Simulation summary

* reaction Ru(PhEt)(chd)* → Ru(chd)* + PhEt* on Ru(10-15) precovered with 5.9 O per nm², 1.69 nm² cell, PhEt: ethylbenzene, chd: 1,3-cyclohexadiene: r2SCAN+rVV10//rev-vdW-DF2 (remark: the same calculation in rev-vdW-DF2 missed its lab check on clean surfaces' barriers; a bond is so stretched that an adsorbate may be little more than its pieces; the layer rearranges into a higher form than its reference, and a lower one may exist; the search may have missed a lower arrangement of the layer) barrier height from the adsorbed reactant to the transition state 0.10 eV
* BH* → B* + H* on Rh(100): rev-vdW-DF2 (remark: this method missed its lab check; the saddle is mainly another motion than the bond's breaking) barrier height from the adsorbed reactant to the transition state 0.00 eV